Calculated properties

At the GGA-PBEsol level, Rb2NaLiSe2 (P-4m2) shows an electron effective mass of 0.24 m0.
According to SOGGA, Cu<sub>2</sub>Al<sub>2</sub>Te<sub>3</sub>Se (C2) has an electron effective mass of 0.13 m0.
According to r²SCAN, Al<sub>6</sub>P<sub>2</sub>AsSb<sub>3</sub> (P3m1) has an electron effective mass of 0.38 m0.
At the r²SCAN level, CaAsO2Cl (P21/m) shows an electron effective mass of 0.78 m0.
At the r²SCAN level, CsMg<sub>4</sub>Sb<sub>3</sub> (P4/mmm) shows an electron effective mass of 0.36 m0.
At the HSE level, Cs<sub>2</sub>Na<sub>2</sub>HfTe<sub>4</sub> (C222) (remark: doubtful) shows an electron effective mass of 1.18 m0.
At the r²SCAN level, MgZn4S3Se2 (R3m) shows an electron effective mass of 0.19 m0.
At the GGA-PBEsol level, Cd2Zn2SSe3 (Amm2) shows an electron effective mass of 0.08 m0.
According to WC, Ti2Pt2GeSi (R3m) has an electron effective mass of 0.55 m0.
According to GGA-PBEsol, TlGeGaF<sub>6</sub> (P3) has an electron effective mass of 0.95 m0.
At the r²SCAN+D3(BJ) level, CuAgSe<sub>4</sub>O<sub>10</sub> (P-1) (remark: doubtful) shows an electron effective mass of 1.32 m0.
According to LDA, BeCN<sub>2</sub> (I-4m2) has an electron effective mass of 0.76 m0.
At the GGA-PBEsol level, MgSbAs (I2<sub>1</sub>2<sub>1</sub>2<sub>1</sub>) shows an electron effective mass of 0.15 m0.
At the TASK level, MgPtO<sub>3</sub> (R3c) shows an electron effective mass of 1.75 m0.
According to r²SCAN, ScNaTe2 (P-3m1) has an electron effective mass of 0.79 m0.
According to GGA-PBEsol, AgInSnTeSe3 (P1) has an electron effective mass of 0.07 m0.
At the r²SCAN+D4 level, CdMgSSe (P-4m2) shows an electron effective mass of 0.20 m0.
At the LAK level, K<sub>2</sub>SeCl<sub>4</sub> (I4/mmm) shows an electron effective mass of 0.74 m0.
According to rVV10, BaSr<sub>3</sub>Te<sub>2</sub>Br<sub>4</sub> (Pm) (remark: doubtful) has an electron effective mass of 0.52 m0.
According to TASK, TiP<sub>2</sub>O<sub>6</sub>F<sub>2</sub> (P-3m1) (remark: doubtful) has an electron effective mass of 1.62 m0.
According to TASK, Ba<sub>2</sub>AuP (R3m) has an electron effective mass of 0.55 m0.
At the TASK level, TlSrSCl (R3m) shows an electron effective mass of 1.24 m0.
At the HLE17 level, KHBr2 (I4/mcm) shows an electron effective mass of 0.49 m0.
At the r²SCAN level, BiNbO<sub>4</sub> (Cm) shows an electron effective mass of 0.84 m0.
According to MS2, NaSrCO3F (P-6m2) has an electron effective mass of 0.67 m0.
According to BEEF-vdW, MgCd3SeTe2S (Pm) has an electron effective mass of 0.09 m0.
According to LDA, AlAsS3Se (P1) has an electron effective mass of 0.52 m0.
According to MS1, KN<sub>3</sub> (P4/mmm) has an electron effective mass of 0.74 m0.
At the GGA-PBEsol level, Be2CdZnTe4 (I-4) (remark: doubtful) shows an electron effective mass of 0.34 m0.
At the r²SCAN level, NaScPoTe (R-3m) shows an electron effective mass of 0.60 m0.
At the GGA-PBEsol level, HfSnGe<sub>2</sub>O<sub>8</sub> (Cmmm) shows an electron effective mass of 0.28 m0.
At the GGA-PBEsol level, SrTiV2O8 (P-3m1) shows an electron effective mass of 1.03 m0.